First-principles data

Compound  Case  Theory  Remark  Result
Br loss from MoBr2* to give MoBr* and Br* on the Si-terminated (112) facet of tetragonal-phase MoSi2 already carrying 12.1 O adatoms per nm²  1.24 nm² cell  harmonic transition-state theory on rev-vdW-DF2  this method missed its lab check on clean surfaces' barriers; the surface itself rearranges; the layer rearranges into a higher form than its reference, and a lower one may exist; the layer has a lower arrangement that the search missed; the saddle has no imaginary mode on a rigid slab; may include a further rebuilding of the surface  log10 of the reverse rate constant in s⁻¹ at 300 °C, per site at unit coverages 3.2
the reaction Co(EtCp)* + O* → Co(cyclo[C(CHCH3)CHCHCHCH])* + OH* on Co(0001)  -  harmonic transition-state theory on rev-vdW-DF2  this method missed its lab check on barriers; an adsorbate's ring lies on the surface, and has nearly left its metal  log10 of the reverse rate constant in s⁻¹ at 300 °C, per site at unit coverages 8.0
Al(N(CH3)2)(Cp)(ads) → Al(N(CH3)2)(ads) + Cp(ads) on NiAl(100) (Al termination)  -  harmonic transition-state theory on rev-vdW-DF2  this method missed its lab check on barriers; the saddle is mainly another motion than the bond's breaking  log10 of the reverse rate constant in s⁻¹ at 300 °C, per site at unit coverages 0.8
the reaction W(C2H5)Br4* → WBr4* + C2H5* on W(110)  -  harmonic transition-state theory on rev-vdW-DF2  this method missed its lab check on barriers; only an estimate, as no saddle converged; a reactant or product has no intact minimum  log10 of the reverse rate constant in s⁻¹ at 300 °C, per site at unit coverages -1.6
N abstraction from N2O* to give NO* and N* on Mo(110) bearing 1.7 PhEt per nm²  1.75 nm² cell, PhEt: ethylbenzene  harmonic transition-state theory on r2SCAN+rVV10//rev-vdW-DF2  the same calculation in rev-vdW-DF2 missed its lab check on clean surfaces' barriers; the search may have missed a lower arrangement of the layer  log10 of the reverse rate constant in s⁻¹ at 300 °C, per site at unit coverages -12.4; log10(reaction probability per collision from the gas) at 300 °C, site blocking by the layer ignored 0.0
reaction H2* + Cl* → HCl* + H* on Ru/Si-terminated CsCl-type RuSi(110) precovered with 8.2 Cl per nm²  0.97 nm² cell  harmonic transition-state theory on RPBE//rev-vdW-DF2  the surface itself rearranges; the layer rearranges into a lower form than its reference; the layer has a lower arrangement that the search missed; the layer rearranges into a higher form than its reference, and a lower one may exist; the search may have missed a lower arrangement of the layer  log10 of the reverse rate constant in s⁻¹ at 300 °C, per site at unit coverages -1.8
reaction RhO(MeCp)* → Rh(MeCp)* + O* on Rh(100)  -  harmonic transition-state theory on RPBE//rev-vdW-DF2  a ligand is bound by another atom than usual; an adsorbate's ring lies on the surface, and has nearly left its metal  log10 of the reverse rate constant in s⁻¹ at 300 °C, per site at unit coverages 8.2
the reaction CH3CH2OH* + F* → CH3CH2O* + HF* on Pt(111)  -  harmonic transition-state theory on r2SCAN+rVV10//rev-vdW-DF2  the same calculation in rev-vdW-DF2 missed its lab check on barriers  log10 of the reverse rate constant in s⁻¹ at 300 °C, per site at unit coverages 10.6
*SiH3SiH2SiH2 decomposition to *SiH3SiH2 + *SiH2 over the Ni/Si-terminated (010) facet of NiSi (lattice constants b < a < c)  -  harmonic transition-state theory on rev-vdW-DF2  this method missed its lab check on barriers; the barrier may be far too high, as the path may not begin at the reactant's lowest pose  log10 of the reverse rate constant in s⁻¹ at 300 °C, per site at unit coverages 1.6
elementary step *HCOOH → *CHOH + *O on Ru(0001) in the presence of 1.9 adsorbed MeCp per nm²  1.59 nm² cell  harmonic transition-state theory on optB88-vdW//rev-vdW-DF2  the same calculation in rev-vdW-DF2 missed its lab check on clean surfaces' barriers; an adsorbed state may be short-lived  log10 of the reverse rate constant in s⁻¹ at 300 °C, per site at unit coverages 2.1
SiCl2F2(a) → SiCl2F(a) + F(a) on CoSi2(110)-Co/Si  -  harmonic transition-state theory on RPBE//rev-vdW-DF2  DFT didn't follow the whole path  log10 of the reverse rate constant in s⁻¹ at 300 °C, per site at unit coverages -0.7; log10 of the probability of reaction per surface impingement from the gas at 300 °C -17.3
reaction Hf(N(CH3)2)3(Cp)* → Hf(N(CH3)2)3* + (Cp)* on Si-terminated HfSi(210) (axes b < c < a)  -  harmonic transition-state theory on RPBE//rev-vdW-DF2  DFT didn't follow the whole path  log10 of the reverse rate constant in s⁻¹ at 300 °C, per site at unit coverages -4.0; log10 of the probability of reaction per surface impingement from the gas at 300 °C -18.6
the reaction TaNI4* + H* → TaNI3* + HI* on N-terminated ε-TaN(10-11)  -  harmonic transition-state theory on r2SCAN+rVV10//rev-vdW-DF2  the same calculation in rev-vdW-DF2 missed its lab check on barriers; the path's real top is probably higher; only an estimate, as no saddle converged  log10 of the reverse rate constant in s⁻¹ at 300 °C, per site at unit coverages 0.4
SiH3CH3* → SiH2CH3* + H* step on a CoSi(100) slab with Co/Si termination and 0.6 iPr-dad per nm² already adsorbed  1.56 nm² cell, iPr-dad: 1,4-diisopropyl-1,4-diazabutadiene  harmonic transition-state theory on r2SCAN+rVV10//rev-vdW-DF2  the same calculation in rev-vdW-DF2 missed its lab check on clean surfaces' barriers; the energy of spin polarization is rev-vdW-DF2's; the slab's lower magnetic state isn't used  log10 of the reverse rate constant in s⁻¹ at 300 °C, per site at unit coverages 5.6
reaction BC* → B* + C* on Al/Co-terminated CoAl(110)  -  harmonic transition-state theory on RPBE//rev-vdW-DF2  the saddle has no imaginary mode on a rigid slab  log10 of the reverse rate constant in s⁻¹ at 300 °C, per site at unit coverages -1.8
decomposition of surface-bound SiHCl3 to surface-bound SiHCl2 and Cl on Si-terminated Mo3Si(110) bearing an Cl precoverage of 8.9 per nm²  1.35 nm² cell  harmonic transition-state theory on r2SCAN+rVV10//rev-vdW-DF2  the same calculation in rev-vdW-DF2 missed its lab check on clean surfaces' barriers; the layer rearranges into a higher form than its reference, and a lower one may exist; the saddle has no imaginary mode on a rigid slab; the surface itself rearranges; DFT didn't follow the whole path; the saddle is mainly another motion than the bond's breaking  log10 of the reverse rate constant in s⁻¹ at 300 °C, per site at unit coverages 0.7